Computed values

Sr2Br3Cl (Pn-3m, #224) was studied in r2SCAN+rVV10, where its density equals 3.91 g/cm3, its ΔE vs. competing phases equals 43 meV atom⁻¹ and its E_coh per atom equals 4.13 eV/atom.